GGA-PBEsol run on SnCuLi2 [F-43m, No. 216] finished: C44 = 59.13 GPa, Poisson's ratio (Hill) = 0.241, aggregate compressional wave velocity VP = 4.457 km/s, vt (polycrystal) = 2.602 km/s, Debye temperature from elastic wave velocities = 348.3 K
PET-OMat-S (machine-learned potential) run on Ca3STe2 [I4/mmm, No. 139] finished: C44 = 20.95 GPa, Poisson's ratio (Hill) = 0.231, aggregate compressional wave velocity VP = 4.454 km/s, vt (polycrystal) = 2.636 km/s, Debye temperature from elastic wave velocities = 280.5 K
MACE-MPA-0 (machine-learned potential) run on SnAgZr [P63mc, No. 186] finished: C44 = 62.69 GPa, Poisson's ratio (Hill) = 0.275, aggregate compressional wave velocity VP = 4.233 km/s, vt (polycrystal) = 2.357 km/s, Debye temperature from elastic wave velocities = 281.6 K
PET-MAD-S 1.6 (machine-learned potential) run on Na4SrP2 [R-3m] finished: C44 = 12.43 GPa, Poisson's ratio (Hill) = 0.305, aggregate compressional wave velocity VP = 4.653 km/s, vt (polycrystal) = 2.466 km/s, Debye temperature from elastic wave velocities = 285.4 K
GGA-PBEsol run on MnTi3Co4 [Im-3m, No. 229] finished: C44 = 92.17 GPa, maximum spin magnetic moment on a single atom = 3.020 μ_B, Poisson's ratio (Hill) = 0.322, aggregate compressional wave velocity VP = 6.313 km/s, vt (polycrystal) = 3.233 km/s, Debye temperature from elastic wave velocities = 467.6 K
PET-MAD-S 1.6 (machine-learned potential) run on Y4NS3 [I4/mmm, No. 139] finished: C44 = 37.25 GPa, Poisson's ratio (Hill) = 0.256, aggregate compressional wave velocity VP = 5.895 km/s, vt (polycrystal) = 3.375 km/s, Debye temperature from elastic wave velocities = 413.4 K
MACE-MPA-0 (machine-learned potential) run on InSr2NaI6 [R3, No. 146] finished: C44 = 6.90 GPa, highest zone-center phonon frequency of the computed cell = 123.0 cm^-1, Poisson's ratio (Hill) = 0.347, aggregate compressional wave velocity VP = 2.344 km/s, vt (polycrystal) = 1.134 km/s, Debye temperature from elastic wave velocities = 105.4 K
PET-OMat-S (machine-learned potential) run on NiRu5 [P-6m2, No. 187] finished: C44 = 126.0 GPa, Poisson's ratio (Hill) = 0.270, aggregate compressional wave velocity VP = 6.356 km/s, vt (polycrystal) = 3.567 km/s, Debye temperature from elastic wave velocities = 497.9 K
PET-OMat-S (machine-learned potential) run on ZnPdF4 [I-4, No. 82] finished: C44 = 5.49 GPa, Poisson's ratio (Hill) = 0.325, aggregate compressional wave velocity VP = 2.170 km/s, vt (polycrystal) = 1.104 km/s, Debye temperature from elastic wave velocities = 144.1 K
PET-OMat-S (machine-learned potential) run on TaMo5 [P-3m1] finished: C44 = 116.7 GPa, Poisson's ratio (Hill) = 0.315, aggregate compressional wave velocity VP = 5.764 km/s, vt (polycrystal) = 2.997 km/s, Debye temperature from elastic wave velocities = 395.2 K
PET-OMat-S (machine-learned potential) run on PbAg2BeSe4 [I-4, No. 82] finished: C44 = 21.35 GPa, Poisson's ratio (Hill) = 0.352, aggregate compressional wave velocity VP = 3.382 km/s, vt (polycrystal) = 1.617 km/s, Debye temperature from elastic wave velocities = 183.1 K
PET-OMat-S (machine-learned potential) run on Al2Cu2NiRhHf2 [P-4m2, No. 115] finished: C44 = 47.28 GPa, Poisson's ratio (Hill) = 0.396, aggregate compressional wave velocity VP = 4.479 km/s, vt (polycrystal) = 1.862 km/s, Debye temperature from elastic wave velocities = 254.9 K
GGA-PBEsol run on GaIn6AlN8 [P3m1, No. 156] finished: C44 = 51.79 GPa, Poisson's ratio (Hill) = 0.318, empirical Vickers hardness estimate = 9.092 GPa, aggregate compressional wave velocity VP = 5.894 km/s, vt (polycrystal) = 3.042 km/s, Debye temperature from elastic wave velocities = 417.6 K
PET-OMat-S (machine-learned potential) run on Ni2TaSi2 [I4/mmm, No. 139] finished: C44 = 87.74 GPa, Poisson's ratio (Hill) = 0.345, aggregate compressional wave velocity VP = 5.629 km/s, vt (polycrystal) = 2.735 km/s, Debye temperature from elastic wave velocities = 390.3 K
PET-MAD-S 1.6 (machine-learned potential) run on magnesium thioindate [I-4, No. 82] finished: C44 = 25.61 GPa, highest zone-center phonon frequency of the computed cell = 348.5 cm^-1, Poisson's ratio (Hill) = 0.289, aggregate compressional wave velocity VP = 3.924 km/s, vt (polycrystal) = 2.139 km/s, Debye temperature from elastic wave velocities = 241.2 K
MACE-MPA-0 (machine-learned potential) run on Ta3MoGe2C2 [P3m1] finished: C44 = 126.8 GPa, Poisson's ratio (Hill) = 0.299, aggregate compressional wave velocity VP = 5.319 km/s, vt (polycrystal) = 2.849 km/s, Debye temperature from elastic wave velocities = 394.6 K
EAM (force field) run on AlCuPt2Co2 [P4mm, No. 99] (remark: doubtful: it relaxed to a cell whose proportions differ from the given one's by over 8%) finished: C44 = 72.53 GPa, Poisson's ratio (Hill) = 0.343, aggregate compressional wave velocity VP = 4.197 km/s, vt (polycrystal) = 2.049 km/s, Debye temperature from elastic wave velocities = 289.7 K
MACE-MPA-0 (machine-learned potential) run on Al2CuAg [P63mc, No. 186] finished: C44 = 14.98 GPa, Poisson's ratio (Hill) = 0.416, aggregate compressional wave velocity VP = 4.351 km/s, vt (polycrystal) = 1.645 km/s, Debye temperature from elastic wave velocities = 221.8 K
r²SCAN run on NiIr3 [R-3m, No. 166] (remark: doubtful) finished: C44 = 169.9 GPa, Poisson's ratio (Hill) = 0.255, aggregate compressional wave velocity VP = 5.443 km/s, vt (polycrystal) = 3.121 km/s, Debye temperature from elastic wave velocities = 434.0 K
PET-OMAD-S (machine-learned potential) run on Cu7Ir [P4/mmm, No. 123] finished: C44 = 97.47 GPa, Poisson's ratio (Hill) = 0.361, aggregate compressional wave velocity VP = 4.625 km/s, vt (polycrystal) = 2.159 km/s, Debye temperature from elastic wave velocities = 318.6 K
PET-OMat-S (machine-learned potential) run on Al5TiY4 [P4/mmm, No. 123] finished: C44 = 65.09 GPa, Poisson's ratio (Hill) = 0.299
PET-OMat-S (machine-learned potential) run on PdTaGe2 [P4/nmm, No. 129] finished: C44 = 64.80 GPa, Poisson's ratio (Hill) = 0.404, aggregate compressional wave velocity VP = 4.132 km/s, vt (polycrystal) = 1.658 km/s, Debye temperature from elastic wave velocities = 220.2 K
WC run on LaBa3 [Fm-3m, No. 225] finished: C44 = 15.54 GPa, Poisson's ratio (Hill) = 0.197, aggregate compressional wave velocity VP = 2.502 km/s, vt (polycrystal) = 1.537 km/s, Debye temperature from elastic wave velocities = 139.5 K
PET-OMat-S (machine-learned potential) run on PdTaS2 [P-6m2, No. 187] finished: C44 = 20.36 GPa, Poisson's ratio (Hill) = 0.350, aggregate compressional wave velocity VP = 4.382 km/s, vt (polycrystal) = 2.104 km/s, Debye temperature from elastic wave velocities = 267.6 K
PET-OMat-S+D3(BJ) (machine-learned potential) run on SnZn2GeN4 [I-4, No. 82] finished: C44 = 114.8 GPa, Poisson's ratio (Hill) = 0.277, aggregate compressional wave velocity VP = 6.408 km/s, vt (polycrystal) = 3.558 km/s, Debye temperature from elastic wave velocities = 508.3 K
PET-OMat-S (machine-learned potential) run on GaRu2Y3 [P4/mmm, No. 123] finished: C44 = 33.73 GPa, Poisson's ratio (Hill) = 0.316, aggregate compressional wave velocity VP = 4.379 km/s, vt (polycrystal) = 2.273 km/s, Debye temperature from elastic wave velocities = 274.8 K
Stillinger-Weber (force field) run on Hg3CdS3Te [R3m, No. 160] finished: C44 = 21.33 GPa, highest zone-center phonon frequency of the computed cell = 346.9 cm^-1, Poisson's ratio (Hill) = 0.324, aggregate compressional wave velocity VP = 3.551 km/s, vt (polycrystal) = 1.814 km/s, Debye temperature from elastic wave velocities = 201.6 K
DFT-LDA run on Cr2WTi [Fm-3m, No. 225] finished: C44 = 55.64 GPa, Poisson's ratio (Hill) = 0.361, aggregate compressional wave velocity VP = 5.765 km/s, vt (polycrystal) = 2.692 km/s, Debye temperature from elastic wave velocities = 384.0 K
PET-OMat-S+D3(BJ) (machine-learned potential) run on MnCu2SiSe4 [I-42m, No. 121] finished: C44 = 33.44 GPa, Poisson's ratio (Hill) = 0.346, aggregate compressional wave velocity VP = 4.510 km/s, vt (polycrystal) = 2.188 km/s, Debye temperature from elastic wave velocities = 264.8 K
PET-OMAD-S (machine-learned potential) run on Ca3Al2Se6 [R3] finished: C44 = 9.72 GPa, Poisson's ratio (Hill) = 0.273, aggregate compressional wave velocity VP = 3.186 km/s, vt (polycrystal) = 1.779 km/s, Debye temperature from elastic wave velocities = 195.0 K
PET-OMat-S (machine-learned potential) run on ScInPbI6 [P312] finished: C44 = 4.64 GPa, Poisson's ratio (Hill) = 0.324, aggregate compressional wave velocity VP = 1.934 km/s, vt (polycrystal) = 0.986 km/s, Debye temperature from elastic wave velocities = 91.86 K
MACE-MPA-0 (machine-learned potential) run on Al4PN2Sb [P-4m2, No. 115] finished: C44 = 54.53 GPa, Poisson's ratio (Hill) = 0.337, aggregate compressional wave velocity VP = 6.845 km/s, vt (polycrystal) = 3.392 km/s, Debye temperature from elastic wave velocities = 447.1 K